Calculated properties

Crystal & Symmetry & Theory & Remark & Result \\
\hline
Ba$_3$Ga$_2$Ge$_4$ & C2/m & r2SCAN & - & closest Ga–Ge contact distance 2.54 Å; closest Ba–Ga contact distance 3.35 Å; closest Ba–Ge contact distance 3.36 Å \\
Sr$_2$Rh$_4$CuSn$_3$ & P$\bar{4}$m2 & r2SCAN & - & D(E$_F$) 0.42 per eV per atom \\
PbCuF$_6$ & P$\bar{1}$ & r2SCAN & - & shear modulus G 21.2 GPa; E-modulus 49.5 GPa; Poisson ratio 0.17; ρ$_{calc}$ 5.79 g/cc; bulk modulus under hydrostatic loading 21.0 GPa; elastic anisotropy (universal index) 3.8 \\
SrPd$_5$Bi$_2$ & Immm & r2SCAN & - & Fermi-level density of states g(E$_F$) in the presence of SOC 0.49 per eV per atom \\
Cs$_2$CaCdBr$_6$ & P$\bar{3}$m1 & HSE06 & - & calculated band gap E$_g$ 4.43 eV \\
K3Mg2SbO6 & C2/m & r2SCAN & - & abs(C$_Q$) for Sb 48.8 MHz; highest ν$_{NQR}$(Sb) 14.6 MHz \\
AuSeO$_3$ & P$\bar{1}$ & r2SCAN+rVV10 & - & 5d orbital population per Au atom (occupied states) 9.1; Au 5d-band center vs. VBM (occupied states) -3.50 eV; 4p orbital population per Se atom (occupied states) 2.0; Se 4p-band center vs. VBM (occupied states) -6.07 eV; 2p orbital population per O atom (occupied states) 4.7; O 2p-band center vs. VBM (occupied states) -4.29 eV \\
Mg$_4$Ir$_2$InSn & P$\bar{6}$m2 & r2SCAN & - & EFG tensor eigenvalue V$_{zz}$ for In 28.8 ×10²¹ V/m²; In quadrupolar asymmetry parameter η$_Q$ 0.00; abs(C$_Q$) for In 537 MHz; highest ν$_{NQR}$(In) 89.5 MHz; EFG tensor eigenvalue V$_{zz}$ for Sn 34.4 ×10²¹ V/m²; Sn quadrupolar asymmetry parameter η$_Q$ 0.00 \\
CoRhAsO6 & P-31c & r2SCAN+U & - & partial DOS of Co 3d states at E$_F$ per eV and Co atom 0.030; partial DOS of Rh 4d states at E$_F$ per eV and Rh atom 0.16; partial DOS of As 4s states at E$_F$ per eV and As atom 0.004; partial DOS of As 4p states at E$_F$ per eV and As atom 0.002; partial DOS of O 2p states at E$_F$ per eV and O atom 0.033 \\
Ta3Mo2Rh & P4/mmm & r2SCAN & metallic, and in good metals electrons carry most of the heat & electron thermal conductivity k$_e$ at 300 K (WF law) 28 W/mK; Pugh's ratio B/G 3.21; longitudinal sound velocity 4.95 km s⁻¹; transverse sound velocity 2.32 km s⁻¹; average elastic wave velocity v$_m$ 2.61 km s⁻¹; T$_{Debye}$ 306 K; κ$_{min}$ 0.83 W/mK \\
C$_{10}$H$_9$N & P2$_1$/c & r2SCAN+rVV10 & - & EFG tensor eigenvalue V$_{zz}$ for N -9.59 ×10²¹ V/m²; N quadrupolar asymmetry parameter η$_Q$ 0.27; abs(C$_Q$) for N 4.74 MHz; highest ν$_{NQR}$(N) 3.88 MHz \\
C$_{10}$H$_7$N$_3$O & P$\bar{1}$ & r2SCAN+rVV10 & - & average Bader charge of C 0.37 e; average Bader charge of H 0.19 e; average Bader charge of O -1.15 e; average Bader charge of N -1.30 e \\
C$_{10}$H$_{26}$Cl$_2$N$_6$NiO$_8$ & P$\bar{1}$ & r2SCAN+rVV10 & - & EFG tensor eigenvalue V$_{zz}$ for Ni 0.61 ×10²¹ V/m²; Ni quadrupolar asymmetry parameter η$_Q$ 0.92; abs(C$_Q$) for Ni 2.38 MHz; highest ν$_{NQR}$(Ni) 1.35 MHz; EFG tensor eigenvalue V$_{zz}$ for Cl 2.08 ×10²¹ V/m²; Cl quadrupolar asymmetry parameter η$_Q$ 0.92 \\
Ba$_2$Pd$_4$AgGa$_3$ & P$\bar{4}$m2 & r2SCAN & - & partial DOS of Ba 5d states at E$_F$ per eV and Ba atom 0.46; partial DOS of Pd 4d states at E$_F$ per eV and Pd atom 0.21; partial DOS of Ag 4d states at E$_F$ per eV and Ag atom 0.045; partial DOS of Ga 4s states at E$_F$ per eV and Ga atom 0.074; partial DOS of Ga 4p states at E$_F$ per eV and Ga atom 0.66 \\
Ca$_3$MgZn & Cmcm & r2SCAN & - & average Bader charge of Ca 1.15 e; average Bader charge of Mg -1.43 e; average Bader charge of Zn -2.01 e \\
Mn$_2$TiF$_8$ & C2/m & r2SCAN+U & - & stiffness matrix element C$_{46}$ 0.9 GPa \\
Ti$_6$PtTe$_2$ & P$\bar{6}$2m & r2SCAN & - & closest Ti–Pt contact distance 2.54 Å; closest Ti–Te contact distance 2.77 Å \\
YbRu$_3$B$_2$ & P6/mmm & r2SCAN & - & CIE 1976 lightness 76; a* (CIELAB colour) 7; CIE 1976 b* coordinate 8; C*$_{ab}$ 11 \\
CeOSe & P4/nmm & r2SCAN & - & average Bader charge of Ce 2.13 e; average Bader charge of O -1.22 e; average Bader charge of Se -0.91 e \\
Ba8RhPt2Zn & P2/m & r2SCAN & - & closest Ba–Rh contact distance 3.06 Å; closest Ba–Pt contact distance 3.14 Å; closest Ba–Zn contact distance 3.34 Å \\
Ca2Zn2In & Immm & r2SCAN & - & 3d orbital population per Zn atom (occupied states) 10; normalized first moment of the occupied Zn 3d projected density of states about E$_F$ -7.48 eV; 5s orbital population per In atom (occupied states) 1.6; normalized first moment of the occupied In 5s projected density of states about E$_F$ -5.73 eV; 5p orbital population per In atom (occupied states) 3.7; normalized first moment of the occupied In 5p projected density of states about E$_F$ -2.01 eV \\
Ac$_2$CuSbS$_5$ & Cmc2$_1$ & r2SCAN & - & heat of formation -1.53 eV atom⁻¹ \\
YAgW$_2$O$_8$ & P2/c & r2SCAN + spin-orbit coupling & - & energy separation of the spin-split valence bands 0.00 meV; valence-band linear Rashba/Dresselhaus spin-splitting coefficient 0.00 eV Å; spin-orbit-induced spin splitting in the conduction band 0.00 meV; conduction-band spin-splitting coefficient α 0.00 eV Å \\
Ag$_6$Mo$_2$O$_7$ClF$_3$ & P3m1 & r2SCAN + spin-orbit coupling & - & energy separation of the spin-split valence bands 22 meV; spin-orbit-induced spin splitting in the conduction band 0.00 meV \\
RaZnCm$_2$S$_5$ & I4/mcm & r2SCAN & - & calculated minimum vertical gap between the valence and conduction bands 1.86 eV \\
In$_3$AsSe$_2$S & Pmn2$_1$ & r2SCAN+rVV10 & - & As 4p-band center vs. VBM (occupied states) -2.86 eV; 4p orbital population per Se atom (occupied states) 4.5; Se 4p-band center vs. VBM (occupied states) -2.43 eV; 3p orbital population per S atom (occupied states) 4.6; S 3p-band center vs. VBM (occupied states) -3.27 eV \\
Y2Pd5Ga4 & Fmmm & r2SCAN & - & unscreened Drude plasma energy 3.71 eV; minimum Drude plasma frequency over polarization directions 2.93 eV; energy of the lowest-lying plasmon 13.04 eV; Q$_{LSP}$ (−ε′/ε″) at 633 nm 0.47; solar absorptance α$_s$ (opaque) 40 %; VLT (10 nm film) 41 % \\
CaLaPuN$_3$ & P2$_1$/m & HSE06 & - & calculated band gap E$_g$ 1.31 eV \\
Nb2NiPd & P4/mmm & r2SCAN & - & heat of formation -0.20 eV atom⁻¹ \\
Sc$_3$PSe$_2$ & C2/m & r2SCAN & - & 450 nm reflectance 24 %; 550 nm reflectance 19 %; 633 nm reflectance 19 %; 650 nm reflectance 21 % \\
Y$_8$Ge$_5$As & I$\bar{4}$ & r2SCAN & - & EFG tensor eigenvalue V$_{zz}$ for As 8.12 ×10²¹ V/m²; As quadrupolar asymmetry parameter η$_Q$ 0.00; abs(C$_Q$) for As 61.0 MHz; highest ν$_{NQR}$(As) 30.5 MHz \\
Tl$_2$PbUBr$_8$ & P$\bar{1}$ & r2SCAN+U & - & mean Bader atomic volume of thallium 34.0 Å³; mean Bader atomic volume of lead 26.2 Å³; mean Bader atomic volume of uranium 20.3 Å³; mean Bader atomic volume of bromine 41.2 Å³ \\